1. Si2GeSn (R3m), As substituting for Sn, 1 in 7: PBEsol (remark: doubtful) D(E) averaged from about 0.4 eV below to about 0.4 eV above E$_{F}$ 0.175 states/eV per atom
2. WC-type NbN (P-6m2): LAK D(E) averaged from about 0.4 eV below to about 0.4 eV above E$_{F}$ 0.088 states/eV per atom
3. AlMgSi$_{4}$ (P2/m, #10): WC (remark: doubtful) D(E) averaged from about 0.4 eV below to about 0.4 eV above E$_{F}$ 0.242 states/eV per atom, energy relative to the composition-weighted average of MgSi$_{2}$ and AlSi$_{2}$ in their R-3m forms 11.01 meV atom⁻¹
4. W$_{3}$TaS$_{7}$Se (P3m1, #156): rev-vdW-DF2 D(E) averaged from about 0.4 eV below to about 0.4 eV above E$_{F}$ 0.178 states/eV per atom
5. pyrite-type PtSb$_{2}$ (Pa-3, #205), substitutional Pb impurity at the Sb site (Pb$_{\mathrm{Sb}}$), Pb doping level: 12.5%: r²SCAN D(E) averaged from about 0.4 eV below to about 0.4 eV above E$_{F}$ 0.340 states/eV per atom
6. Y2AlSi2 (Immm), Ga substituting for Si, 16.7% Ga: PW91 D(E) averaged from about 0.4 eV below to about 0.4 eV above E$_{F}$ 0.513 states/eV per atom
7. Y$_{2}$Ca$_{2}$CAs$_{2}$ (P-6m2, #187), substitutional P impurity at the C site (P$_{\mathrm{C}}$), substituted fraction x = 1/4: r²SCAN (remark: doubtful) D(E) averaged from about 0.4 eV below to about 0.4 eV above E$_{F}$ 0.191 states/eV per atom
8. Pd3Ni4Ge4Si (Fmm2), In substituting for Pd (site 1 of 2), 1 in 6: SCAN D(E) averaged from about 0.4 eV below to about 0.4 eV above E$_{F}$ 0.452 states/eV per atom